Q: What does GGA-PBEsol give for a (120) slab of tetragonal Zr3P (P4_2/n, tetragonal)?
A: The workfunction is 3.61 eV.

Q: What does RPBE give for the (111) surface of RuGe2 (C2/m)?
A: The workfunction is 4.47 eV.

Task: estimate the RPBE result for a (001) slab of wilkmanite (Ni3Se4) (C2/m, monoclinic) (non-spin-polarized).
Answer: workfunction 4.92 eV

Task: estimate the r²SCAN result for a (02-21) slab of trigonal Ni2Ga3 (P-3m1, trigonal) (non-spin-polarized).
Answer: workfunction 4.36 eV

Task: estimate the r²SCAN result for the (201) surface of MgTi3N4 (Cmmm).
Answer: workfunction 2.78 eV

Task: estimate the r²SCAN result for the (021) surface of CaHgCd2 (Cmcm).
Answer: workfunction 3.72 eV

Task: estimate the r²SCAN result for a (31-2) slab of monoclinic Nd2Rh4In3 (C2/m, monoclinic).
Answer: workfunction 3.65 eV

Task: estimate the r²SCAN result for the (100) surface of SrGdRh4 (F-43m).
Answer: workfunction 3.31 eV

Task: estimate the r²SCAN result for the (100) surface of Ca3Ag2Ga9 (Pmmn).
Answer: workfunction 3.97 eV

Task: estimate the r²SCAN result for a (110) slab of tetragonal CuZnS2 (I-42d, tetragonal).
Answer: workfunction 6.05 eV

Q: What does GGA-PBEsol give for a (01-12) slab of Nb7Ni6 μ phase (non-spin-polarized)?
A: The workfunction is 4.43 eV.

Q: What does r²SCAN give for a (111) slab of orthorhombic K2Cu2Te5 (Cmcm, orthorhombic)?
A: The workfunction is 4.62 eV.

Task: estimate the r²SCAN+rVV10 result for the (111) surface of Th2Al (I4/mcm).
Answer: workfunction 3.43 eV

Task: estimate the r²SCAN result for a (010) slab of orthorhombic TiNb2C3 (Immm, orthorhombic).
Answer: workfunction 3.62 eV

Q: What does LDA give for a (211) slab of tetragonal CaB4 (P4/mbm, tetragonal)?
A: The workfunction is 4.31 eV.

Task: estimate the r²SCAN result for the (010) surface of Ti3AlO (Cmcm).
Answer: workfunction 3.59 eV

Q: What does r²SCAN give for a (010) slab of orthorhombic ScZr2Bi (Cmcm, orthorhombic)?
A: The workfunction is 2.95 eV.

Q: What does r²SCAN give for the (110) surface of PrPtSi (I41md)?
A: The workfunction is 3.66 eV.

Task: estimate the r²SCAN result for a (221) slab of cubic Nb3As (Pm-3n, cubic).
Answer: workfunction 3.70 eV

Task: estimate the r²SCAN result for the (21-30) surface of LiIrGa (P63/mmc).
Answer: workfunction 3.76 eV

Q: What does r²SCAN give for a (101) slab of orthorhombic Hf2Ni3Si4 (Cmce, orthorhombic) (non-spin-polarized)?
A: The workfunction is 4.45 eV.

Q: What does r²SCAN+rVV10 give for a (001) slab of monoclinic Sc4N (C2/c, monoclinic)?
A: The workfunction is 3.31 eV.

Q: What does r²SCAN give for a (10-13) slab of hexagonal ScHf3Zr2 (P-62m, hexagonal)?
A: The workfunction is 3.56 eV.

Task: estimate the GGA-PBEsol result for the (130) surface of Ti2GeSi3 (C2221).
Answer: workfunction 4.15 eV

Task: estimate the r²SCAN result for a (01-12) slab of Chevrel-phase NaMo6Se8.
Answer: workfunction 5.18 eV

Q: What does r²SCAN give for a (112) slab of tetragonal Nb4WSi3 (I4/mcm, tetragonal)?
A: The workfunction is 3.85 eV.

Task: estimate the r²SCAN result for a (10-2) slab of monoclinic Fe5Ga2Si (C2/m, monoclinic).
Answer: workfunction 4.45 eV

Task: estimate the r²SCAN result for a (023) slab of orthorhombic Ti2VO5 (Cmcm, orthorhombic).
Answer: workfunction 3.59 eV

Q: What does r²SCAN give for a (101) slab of tetragonal ScPtAl5 (P4/mmm, tetragonal)?
A: The workfunction is 3.77 eV.

Task: estimate the r²SCAN result for a (150) slab of orthorhombic YAlC (Cmcm, orthorhombic).
Answer: workfunction 3.47 eV

Task: estimate the r²SCAN result for a (20-21) slab of hexagonal LaPt3Al2 (P6/mmm, hexagonal).
Answer: workfunction 3.81 eV

Task: estimate the r²SCAN result for the (102) surface of BiCuOTe (P4/nmm).
Answer: workfunction 4.02 eV